Computed values

At the PBEsol level, Sc2InN3 in I4/mmm shows a ΔEf of -1.30 eV per atom.